Simulation summary

Crystal, Space group, Case, Method, Remark, Result
GeAs4STe6, P-3m1, on the lattice of GeSb4STe6, r2SCAN+rVV10, -, mean nearest-neighbour (NN) spacing 2.894 Å; ⟨d⟩ from the As site to its 6 NNs 2.912 Å
CuSnF6, P-1, "-4.5% uniaxial strain along [010], other dimensions held", DFT-HSE06, -, mean nearest-neighbour (NN) spacing 1.933 Å; shortest Cu–X distance (X in the first shell) 1.909 Å; d_max from Cu to its first coordination shell 1.969 Å
NiCo2Si3, P4/mmm, on the lattice of RuCo2Si3, DFT-PBEsol, -, mean nearest-neighbour (NN) spacing 2.429 Å; ⟨d⟩ from the Ni site to its 14 NNs 2.610 Å
Pb2SnCdSe4, Pm, on the lattice of Pb2SnZnSe4, DFT-r2SCAN, -, mean nearest-neighbour (NN) spacing 2.721 Å; ⟨d⟩ from the Cd site to its 4 NNs 2.673 Å
GeRu2O6, P-31m, on the lattice of PbRu2O6, DFT-r2SCAN, -, mean nearest-neighbour (NN) spacing 2.007 Å; ⟨d⟩ from the Ge site to its 6 NNs 2.456 Å
ZrSi2N4, R3m, on the lattice of ZrGe2N4, DFT-r2SCAN, -, mean nearest-neighbour (NN) spacing 1.878 Å; average distance from the Si site to its first coordination shell 1.980 Å
SO3, P2_1/c, "+2.25% biaxial strain in the (001) plane, other dimensions held", r2SCAN+D3(BJ), -, mean nearest-neighbour (NN) spacing 1.464 Å; shortest O–X distance (X in the first shell) 1.408 Å; d_max from O to its first coordination shell 1.634 Å
Ca2SnGeS4, P2/m, on the lattice of Ca2SnGeSe4, DFT-HSE06, -, mean nearest-neighbour (NN) spacing 2.943 Å; ⟨d⟩ from the S site to its 6 NNs 2.961 Å
B2 MnPd, Pm-3m, +3.6% shear strain between [110] and [001], DFT-r2SCAN, not the ground state, mean nearest-neighbour (NN) spacing 2.648 Å; shortest Mn–X distance (X in the first shell) 2.648 Å; d_max from Mn to its first coordination shell 2.740 Å
Zr3CuZn2, P4/mmm, on the lattice of Ti3CuZn2, DFT-r2SCAN, -, mean nearest-neighbour (NN) spacing 2.742 Å; ⟨d⟩ from the Zr site to its 12 NNs 2.767 Å
Mg5S4Te, I-4m2, "+2% biaxial strain in the (001) plane, other dimensions held", DFT-r2SCAN, -, mean nearest-neighbour (NN) spacing 2.531 Å; shortest S–X distance (X in the first shell) 2.500 Å; d_max from S to its first coordination shell 2.516 Å
In4NAs3, Amm2, "-2.25% biaxial strain in the (001) plane, other dimensions held", DFT-r2SCAN, -, mean nearest-neighbour (NN) spacing 2.382 Å; shortest As–X distance (X in the first shell) 2.525 Å; d_max from As to its first coordination shell 2.651 Å
HfTiSi2O8, C222, "-2.25% uniaxial strain along [010], other dimensions held", DFT-r2SCAN, -, mean nearest-neighbour (NN) spacing 1.797 Å; shortest Hf–X distance (X in the first shell) 1.984 Å; d_max from Hf to its first coordination shell 2.097 Å
PbCdSn2Sb4, I-4, "+1.6% biaxial strain in the (001) plane, other dimensions held", DFT-r2SCAN, -, mean nearest-neighbour (NN) spacing 2.908 Å; shortest Cd–X distance (X in the first shell) 2.914 Å; d_max from Cd to its first coordination shell 2.914 Å
Mg2NbAg3, P4/mmm, on the lattice of Mg2NbPd3, DFT-r2SCAN, -, mean nearest-neighbour (NN) spacing 2.736 Å; ⟨d⟩ from the Ag site to its 12 NNs 2.823 Å
FeAlGe, P4/nmm, +4.5% shear strain between [110] and [001], DFT-r2SCAN, -, mean nearest-neighbour (NN) spacing 2.430 Å; shortest Fe–X distance (X in the first shell) 2.415 Å; d_max from Fe to its first coordination shell 2.805 Å